r2SCAN gives ScPt2Si(1 1 0) (No. 63) a surface energy of 1.82 J m⁻².